V₄Fe₅Ga in P4/mmm, No. 123 | GGA-PBEsol | c13: 195.2 GPa | c33: 304.9 GPa | c44: 91.42 GPa | largest local magnetic moment (spin contribution): 0.955 Bohr magnetons | isotropic Poisson ratio (VRH): 0.345 | polycrystalline longitudinal sound velocity: 6.536 km/s
Sc₂SbSe in P6̄m2, No. 187 | GGA-PBEsol | c13: 61.15 GPa | c33: 147.3 GPa | c44: 67.68 GPa | isotropic Poisson ratio (VRH): 0.254 | polycrystalline longitudinal sound velocity: 5.069 km/s | polycrystalline shear wave velocity: 2.911 km/s
KRhSe₂ in P3̄m1, No. 164 | GGA-PBEsol | c13: 33.71 GPa | c33: 85.04 GPa | c44: 27.17 GPa | isotropic Poisson ratio (VRH): 0.276 | polycrystalline longitudinal sound velocity: 4.253 km/s | polycrystalline shear wave velocity: 2.367 km/s
Co₅Pd in P3̄m1, No. 164 | GGA-PBEsol | c13: 130.7 GPa | c33: 423.9 GPa | c44: 90.77 GPa | largest local magnetic moment (spin contribution): 1.777 Bohr magnetons | isotropic Poisson ratio (VRH): 0.299 | polycrystalline longitudinal sound velocity: 6.152 km/s